With r2SCAN+rVV10 with HSE06 band edges, we obtain for the zirconium trisulfide (001) (P2$_1$/m)/gallium arsenide (110) (F$\bar{4}$3m) heterointerface a valence band offset (ZrS$_3$ relative to GaAs) of -1.23 eV and a conduction band offset (ZrS$_3$ relative to GaAs) of -0.569 eV.
With r2SCAN+rVV10, we obtain for single-layer hafnium disulfide supported on iridium(100) (remark: the sheet didn't stay whole) a rigid work of separation of 2.16 J/m2, a monolayer–substrate separation of 2.15 Å, a contact work function of 5.75 eV and a change in E$_{vac}$ after adding the 2D layer of -0.634 eV.